Computed values

Q: What does HSE06 give for Zn substituting for Ga in Cu2Ga2SeTe3 (C2) (1 in 8)?
A: The computed largest eigenvalue gap in the neighborhood of the Fermi level is 1.274 eV and the computed HOMO-LUMO gap is 0.000 eV.

Q: What does SCAN0 give for a neutral selenium-on-sulfur antisite (Se_{S}) (site 1 of 3) in monoclinic Pt4S3Se4Te (Cm) (periodic cell with 24 atoms) (remark: doubtful)?
A: The computed largest eigenvalue gap in the neighborhood of the Fermi level is 0.906 eV and the computed HOMO-LUMO gap is 0.906 eV.

Q: What does r²SCAN+rVV10 give for a neutral rhodium-on-gallium antisite (Rh_{Ga}) in cubic LiRh4GaO8 (F-43m) (periodic cell with 56 atoms)?
A: The computed largest eigenvalue gap in the neighborhood of the Fermi level is 0.881 eV and the computed HOMO-LUMO gap is 0.000 eV.

Task: estimate the HISS result for arsenic-site zinc (Zn_{As}) (site 2 of 2) in a sheet of As2S2Se (1 of 8 replaced).
Answer: computed largest eigenvalue gap in the neighborhood of the Fermi level 2.068 eV, computed HOMO-LUMO gap 1.047 eV, M_tot per cell 1 μB and maximum spin magnetic moment on a single atom 0.239 μB

Q: What does HSE06 give for Fe substituting for Ti in SrTiSi2O7 (Cmcm) (1 in 4)?
A: The computed largest eigenvalue gap in the neighborhood of the Fermi level is 2.592 eV, the computed HOMO-LUMO gap is 2.592 eV, the M_tot per cell is 4 μB and the maximum spin magnetic moment on a single atom is 3.179 μB.

Q: What does r²SCAN+rVV10 give for aluminum-site cadmium (Cd_{Al}) in monoclinic In3GaAl2N6 (C2) (1 of 8 replaced)?
A: The computed largest eigenvalue gap in the neighborhood of the Fermi level is 1.103 eV and the computed HOMO-LUMO gap is 0.000 eV.

Task: estimate the GW (G0W0@HSE06) result for Bi substituting for Ti in NiCr2TiO6 (R3) (1 in 4) (remark: doubtful).
Answer: computed largest eigenvalue gap in the neighborhood of the Fermi level 2.293 eV

Q: What does HSE06 give for lead-site tin (Sn_{Pb}) in monoclinic PbBiO2F (P21/m) (1 of 6 replaced)?
A: The computed largest eigenvalue gap in the neighborhood of the Fermi level is 2.844 eV and the computed HOMO-LUMO gap is 2.844 eV.

Q: What does mTASK give for platinum-site antimony (Sb_{Pt}) in trigonal ZrPtS3Te (P3m1) (1 of 4 replaced)?
A: The computed largest eigenvalue gap in the neighborhood of the Fermi level is 0.427 eV and the computed HOMO-LUMO gap is 0.000 eV.

Task: estimate the r2SCAN result for indium-site sodium (Na_{In}) in alpha-copper indium selenide (1 of 8 replaced).
Answer: computed largest eigenvalue gap in the neighborhood of the Fermi level 0.222 eV and computed HOMO-LUMO gap 0.000 eV
Experimentally, undoped CuInSe2 (chalcopyrite, I-42d) has a band gap of 1.04 eV (300 K).

Q: What does HSE06 give for LiZn2GaO4 (I-42m)?
A: The computed largest eigenvalue gap in the neighborhood of the Fermi level is 3.598 eV and the computed HOMO-LUMO gap is 3.598 eV.

Q: What does PBEsol give for oxygen-site nitrogen (N_{O}) in orthorhombic CaBiO2I (Cmcm) (1 of 12 replaced)?
A: The computed largest eigenvalue gap in the neighborhood of the Fermi level is 2.243 eV and the computed HOMO-LUMO gap is 0.256 eV.

Task: estimate the HSE06 result for monoclinic RbVP2S7 (C2).
Answer: computed largest eigenvalue gap in the neighborhood of the Fermi level 2.333 eV, computed HOMO-LUMO gap 2.333 eV and maximum spin magnetic moment on a single atom 1.842 μB

Q: What does r2SCAN give for Cs2PbGeBr6 (Fm-3m)?
A: The computed largest eigenvalue gap in the neighborhood of the Fermi level is 1.362 eV and the computed HOMO-LUMO gap is 1.362 eV.

Q: What does r²SCAN0 give for monoclinic Al3B2As5 (Cm)?
A: The computed largest eigenvalue gap in the neighborhood of the Fermi level is 2.263 eV and the computed HOMO-LUMO gap is 2.263 eV.

Q: What does r²SCAN0 give for triclinic Sn3Ge3Se2Te4 (P1) (remark: doubtful: the k-mesh, or the interpolation on it, may be too coarse)?
A: The computed largest eigenvalue gap in the neighborhood of the Fermi level is 0.982 eV and the computed HOMO-LUMO gap is 0.982 eV.

Task: estimate the HSE06+D3(BJ) result for tin-site indium (In_{Sn}) in monoclinic SnH2F2 (P21) (1 of 6 replaced).
Answer: computed largest eigenvalue gap in the neighborhood of the Fermi level 2.007 eV, computed HOMO-LUMO gap 1.619 eV and M_tot per cell 1 μB

Task: estimate the HSEsol result for a neutral mercury self-interstitial (Hg_{i}) in rhombohedral BeHgS2 (R3m) (periodic cell with 28 atoms).
Answer: computed largest eigenvalue gap in the neighborhood of the Fermi level 1.858 eV and computed HOMO-LUMO gap 1.858 eV

Task: estimate the r²SCANh result for MoPt7N16 (P-1) (far pair) (remark: doubtful: the moment doesn't fit the electron count, so bands are partly filled on this k-mesh).
Answer: computed largest eigenvalue gap in the neighborhood of the Fermi level 0.532 eV, computed HOMO-LUMO gap 0.000 eV, M_tot per cell 5.25 μB and maximum spin magnetic moment on a single atom 1.717 μB

Q: What does PBEsol give for selenium-site iodine (I_{Se}) (site 5 of 5) in triclinic Mg2Cd4Se5Te (P1) (1 of 20 replaced)?
A: The computed largest eigenvalue gap in the neighborhood of the Fermi level is 0.800 eV and the computed HOMO-LUMO gap is 0.000 eV.

Task: estimate the HSE06 result for gallium-site tin (Sn_{Ga}) in orthorhombic InGaAl2P4 (P2221) (1 of 4 replaced).
Answer: computed largest eigenvalue gap in the neighborhood of the Fermi level 1.963 eV and computed HOMO-LUMO gap 0.000 eV

Q: What does HSE06 give for Fr2Na3Br5 (C2/m)?
A: The computed largest eigenvalue gap in the neighborhood of the Fermi level is 4.899 eV and the computed HOMO-LUMO gap is 4.899 eV.

Task: estimate the RS-DDH result for monoclinic In5AlP5As (Cm).
Answer: computed largest eigenvalue gap in the neighborhood of the Fermi level 1.349 eV and computed HOMO-LUMO gap 1.349 eV

Task: estimate the HSE06 result for Sc substituting for Ga in Ga2Se2Te (I41md) (1 in 12).
Answer: computed largest eigenvalue gap in the neighborhood of the Fermi level 2.535 eV and computed HOMO-LUMO gap 2.535 eV